DFT results

crystal; space group; system; method; result; experiment
tetragonal Hg3MgS4; I-42m, No. 121; -; hybrid DFT (HSE06); calculated direct band gap 1.367 eV; -
monoclinic Hg4ZnMgSe4Te2; Cm, No. 8; pressure: 4 GPa; hybrid DFT (HSE06); calculated direct band gap 0.885 eV; -
trigonal AlBN2; P3m1, No. 156; biaxially strained by +1% in the (0001) plane; HSEsol; calculated direct band gap 6.373 eV; -
Pb2MgSSe2; Imm2; +0.75% uniaxial strain along [100]; GLLB-SC; calculated direct band gap 1.916 eV; -
rhombohedral BaCsF3; R3c, No. 161; -; evGW0@PBEsol; calculated direct band gap 9.203 eV; -
4H-silicon carbide; -; pressure: 15 GPa; MS0; calculated direct band gap 3.948 eV; SiC (cubic, F-43m) at ambient pressure: smallest direct gap 6.0 eV (300 K)
hexagonal ZnSnS2; P6_3mc, No. 186; -; evGW@r²SCAN; calculated direct band gap 2.559 eV; -
rock-salt strontium oxide; -; -; M05; calculated direct band gap 6.161 eV; smallest direct gap 5.79 eV (NaCl type, single crystal, 2 K, direct gap at X point)
monoclinic YAlO3; P2_1/m, No. 11; -; DFT (r2SCAN); calculated direct band gap 3.366 eV; -
Ag2GaBSe4; I-4; on the lattice of Ag2InBSe4; hybrid DFT (HSE06); calculated direct band gap 1.669 eV; -
MgBiO3; R-3; -1% biaxial strain in the (10-10) plane; hybrid DFT (HSE06); "calculated direct band gap 2.471 eV; strain energy 2.153 meV per atom; mean in-plane stress (negative in compression) -2.603 GPa"; -
monoclinic Cu4Cs4Te3Se; Cm, No. 8; -4.5% strain along the [100] axis, no transverse cell relaxation; PBEsol+D3; calculated direct band gap 1.552 eV; -
MgCd3SeTe3; P3m1; -; DFT (r2SCAN); calculated direct band gap 1.040 eV; -
PbSnS3; C2/m; on the lattice of BaSnS3; hybrid DFT (HSE06); calculated direct band gap 1.418 eV; unstrained PbSnS3 (orthorhombic, Pnma): band gap 1.05 eV
rhombohedral Mg3Cd5Se4Te4; R3m, No. 160; -; hybrid DFT (HSE06); calculated direct band gap 1.337 eV; -
pyrite-type SiN2; -; -; M05; calculated direct band gap 7.970 eV; -
BaZnAsH; P3m1; -; DFT (LDA); calculated direct band gap 0.873 eV; -
rhombohedral In2LaKI6; R3, No. 146; -; GW (G₀W₀@r²SCAN); calculated direct band gap 4.234 eV; -
tetragonal HgCd4SeTe4; I-4, No. 82; -; hybrid DFT (HSE06); calculated direct band gap 1.136 eV; -
monoclinic BiSbTe2Br2; Pm, No. 6; -; r²SCAN+D3(BJ); calculated direct band gap 1.218 eV; -
rhombohedral AlGaIn6As8; R3m, No. 160; -; HISS+SOC; calculated direct band gap 0.667 eV; -
monoclinic Al2K2Se3Te; C2, No. 5; -; r²SCAN+D3(BJ)-ATM; calculated direct band gap 3.217 eV; -
KLiSeO4; F-43m; -; hybrid DFT (HSE06); calculated direct band gap 5.839 eV; -
tetragonal MgSrS2; P4/mmm, No. 123; lattice fixed to that of CaMgS2; hybrid DFT (HSE06); calculated direct band gap 3.055 eV; -